When the (112̄0) facet of CHf₆N₂ (P3̄1m) (slab thickness = 5.6 Å) is calculated with HISS, the work function Φ is 3.39 eV.
We ran r2SCAN meta-GGA on the (112̄0) facet of AgBPt₂ (R3m) (slab thickness = 6.0 Å) and found that its work function Φ is 5.02 eV.
When a (101)-oriented slab of Rh₅Zn (parent-cubic {331} orientation, with a thickness of about 10 Å) is calculated with HSE06 hybrid DFT, the work function Φ is 4.62 eV.
We ran r2SCAN meta-GGA on the (110) facet of AuHf₂Ta (P4/mmm) (slab thickness = 11.8 Å) and found that its work function Φ is 4.23 eV.
We ran r2SCAN meta-GGA on the (110) facet of AuInScZn (F4̄3m) (slab thickness = 7.0 Å) and found that its work function Φ is 4.23 eV.
We ran r2SCAN meta-GGA on the (101̄0) facet of AuV₆ (R3̄) (slab thickness = 12.9 Å) and found that its work function Φ is 4.30 eV.
When the (110) facet of InRhZnZr (F4̄3m) (slab thickness = 4.6 Å) is calculated with HSE06 hybrid DFT, the work function Φ is 4.19 eV.
We ran DFT (PBEsol) on a (110)-oriented slab of BiTaTi₂ (around 12 Å in thickness) and found that its work function Φ is 4.22 eV.
We ran HSE06 hybrid DFT on a (0001)-oriented slab of Co₃Fe₂ (t_film ≈ 10 Å, surface ∥ parent {111}_cubic, outermost Fe → Ru) (remark: doubtful) and found that its work function Φ is 5.51 eV.
When the (010) facet of Al₃CuRu₂ (Cmmm) (slab thickness = 6.2 Å) is calculated with DFT-LDA, the work function Φ is 4.99 eV.
When the (010) facet of Al₆Pd₅ (C2/m) (slab thickness = 12.6 Å) is calculated with DFT (PBEsol), the work function Φ is 4.73 eV.
When the (100) facet of GeTe₂Y₃ (Immm) (slab thickness = 6.3 Å) is calculated with SOGGA, the work function Φ is 3.33 eV.
When the (0001) facet of Ir₂RhSc₄ (R3̄m) (slab thickness = 14.6 Å) is calculated with HSE06 hybrid DFT, the work function Φ is 2.88 eV.
We ran DFT-LDA on a (101) film of IrAuSn4 (about 11 Å thick ({111} on the underlying cubic axes), with Ge for the outermost Sn) and found that its work function Φ is 4.67 eV.
We ran DFT (PBEsol) on the (001) surface of Nb2W (I4/mmm) (9.7 Å film) and found that its work function Φ is 3.92 eV.
When the (100) facet of CaCoIrSi₂ (I4̄m2) (slab thickness = 5.9 Å) is calculated with DFT (PBEsol), the work function Φ is 4.31 eV.
We ran BEEF-vdW on a (110)-oriented slab of Co₂Pt (t_film ≈ 7 Å, surface ∥ parent {100}_cubic, outermost Co → Ni) and found that its work function Φ is 5.27 eV.
We ran DFT (PBEsol) on the (112̄0) facet of AuCuPdSn₂ (P3m1) (slab thickness = 4.4 Å) (remark: doubtful) and found that its work function Φ is 4.17 eV.
When the (001) facet of GePtSc (Pnma) (slab thickness = 7.4 Å) is calculated with r2SCAN+SOC, the work function Φ is 3.55 eV.
When the (001) surface of BaCuSn2 (Cmcm) (4.6 Å film) is calculated with r2SCAN meta-GGA, the work function Φ is 3.30 eV.
We ran HSE06 hybrid DFT on the (010) surface of Y3Si (Pnma) (9.0 Å film) and found that its work function Φ is 3.07 eV.
We ran HSE06 hybrid DFT on the (101) facet of BiLu₂O₂ (I4/mmm) (slab thickness = 7.2 Å) (remark: doubtful) and found that its work function Φ is 2.83 eV.
When the (100) facet of Cu₇Pd₃ (C2/m) (slab thickness = 19.3 Å) is calculated with r2SCAN meta-GGA, the work function Φ is 4.38 eV.
We ran DFT (PBEsol) on the (100) facet of trirutile O₆V₂W (slab thickness = 9.3 Å) (remark: doubtful) and found that its work function Φ is 5.26 eV.
When the (11-20) surface of TaVMoC2 (R3m) (6.0 Å film) is calculated with optB88-vdW, the work function Φ is 4.20 eV.
When a (100) film of V2MnPd8 (about 13 Å thick (on the ordered crystal's own axes), with Au for the outermost Pd) is calculated with r2SCAN meta-GGA (remark: doubtful), the work function Φ is 4.07 eV.
We ran r2SCAN meta-GGA on the (110) surface of Sc5Co4Pd (P4/mmm) (6.5 Å film) and found that its work function Φ is 3.94 eV.
We ran r2SCAN meta-GGA on the (010) facet of orthorhombic copper germanium selenide (slab thickness = 5.8 Å) and found that its work function Φ is 4.89 eV.
We ran HSE06 hybrid DFT on the (001) facet of Au₃Hf₂ (P4/nmm) (slab thickness = 14.9 Å) and found that its work function Φ is 3.96 eV.
When the (100) surface of PdPtGe (P4/nmm) (9.6 Å film) is calculated with HSE06 hybrid DFT, the work function Φ is 4.80 eV.
When the (100) surface of MgPt5Al2 (I4/mmm) (4.0 Å film) is calculated with HSE06 hybrid DFT (remark: doubtful), the work function Φ is 4.60 eV.
When the (001) facet of Au₅Cu₆Pt (Immm) (slab thickness = 17.7 Å) is calculated with HSE06 hybrid DFT, the work function Φ is 4.70 eV.